Calculations on a surface Ti atom (bonded to 5 N, and to C of the adsorbate; 0.1 Å below the adsorbate-free surface's top heavy atom; one of 4 alike) beside intact adsorbed CoCp(CO)2 on bare TiN(100) (coverage 0.86 per nm²) with r2SCAN+rVV10 (remark: partly dissociated, with a bond stretched by over 18%) yield a smallest bond length d(Ti–N) of 2.05 Å, a maximum Ti–N bond length of 2.13 Å and a surface–adsorbate Ti–C bond length of 2.63 Å.